Calculated properties

LuVNO in P4/mmm (under biaxial strain of +1.5% in the (001) plane) was studied in HSE06 hybrid DFT, where its strain along the (001) plane normal equals -0.449 %. Within r2SCAN meta-GGA, Au₂Pb₅ in R-3m (at 0.5 GPa) is found to have a calculated electronic band gap of 0.00 eV. EuPtAl2 in Cmcm was studied in PET-OMat-S (machine-learned potential), where its wavenumber of the lowest-lying optical phonon at the Brillouin zone centre (negative if imaginary) equals 73.04 cm-1. silicon monoselenide in Fm-3m was studied in r²SCAN+rVV10, where its enthalpy of formation equals 0.13 eV per atom. Within PET-OMat-S (machine-learned potential), Sr₄IrAg₃ in R-3m is found to have a VRH shear modulus G of 16.85 GPa, a VRH-averaged elastic modulus E of 43.69 GPa, an elastic stiffness c11 of 57.75 GPa, an elastic stiffness c12 of 26.92 GPa, an elastic stiffness c13 of 21.65 GPa and an elastic stiffness c33 of 66.30 GPa. Within DFT (PBEsol), TaRhCoCd in I-4m2 (using the TaRhCoZn cell parameters) is found to have a density of states N(E) averaged over approximately EF ± 0.2 eV of 0.380 states/eV per atom, a mean Fermi velocity ⟨vF⟩ of 5.125 10⁵ m/s and a largest atomic spin magnetic moment of 0.000 μ_B. RbCrTe2O8 in P-3 was studied in DFT (PBEsol), where its net spin moment equals 0.25 μB per atom. Within MACE-MPA-0 (machine-learned potential), ditungsten nitride in P-31m is found to have an elastic stiffness c44 of 125.2 GPa, a polycrystalline Poisson's ratio ν (Hill average) of 0.358, a longitudinal sound speed in the polycrystalline material of 4.861 km/s, a shear sound speed (polycrystalline) of 2.283 km/s and a θD from elastic constants of 329.3 K.